TiSSe, 2D sheet; SCAN; CBM depth below vacuum: 5.81 eV
PbSnNF, 2D sheet, in-plane ε_xx = ε_yy = +2.4%; PBEsol; CBM depth below vacuum: 4.77 eV
PbCl2, 2D sheet; HSE06; CBM depth below vacuum: 3.87 eV
WMoS2Se2, sheet; optB86b-vdW; CBM depth below vacuum: 4.16 eV
YCl3, 2D sheet; LDA; CBM depth below vacuum: 3.60 eV
BiSbSe3, 2D sheet; r2SCAN+D3(BJ); CBM depth below vacuum: 4.98 eV
Mo2S3Se, 2D sheet, in-plane ε_xx = ε_yy = +2.4%; MS2 (remark: doubtful); CBM depth below vacuum: 4.97 eV
HgGeBr6, 2D sheet; LDA; CBM depth below vacuum: 5.49 eV